First-principles data

Q: What does r2SCAN on HSE06 geometries give for a substitutional B impurity at the Ga site complexed with a substitutional As impurity at the N site in GaN (gallium nitride) (charge +1, spin 1/2, about Cs symmetry, nucleus: Ga with 4 N at 1.93 to 2.01 Å, 4.77 Å from the atom with the most spin, mean of 2 alike)?
A: The CQ(⁶⁹Ga) is 17.4 MHz and the Voronoi spin population of the atom is 0.010 electrons.